Computed values

1. isolated Ru adatom on Cu(100) with 25% Mn in the top layer: PBEsol (remark: functionals disagree on its spin; the added element's arrangement is assumed) minimum adatom–Cu distance at the TS of the lowest-barrier hop 2.28 Å, height above the topmost atom of the clean surface at the saddle point of the lowest-barrier hop 1.46 Å, Bader charge at the saddle point of the lowest-barrier hop -0.26 e, unsigned Hirshfeld spin moment of the adatom in the transition state for the easiest hop 1.24 Bohr magnetons
2. single Rh adatom on 2 ML pseudomorphic Cu/Rh(111): PBEsol (remark: the added element's arrangement is assumed) minimum adatom–Cu distance at the TS of the lowest-barrier hop 2.36 Å, height above the topmost atom of the clean surface at the saddle point of the lowest-barrier hop 1.62 Å, Bader charge at the saddle point of the lowest-barrier hop -0.23 e, unsigned Hirshfeld spin moment of the adatom in the transition state for the easiest hop 0.00 Bohr magnetons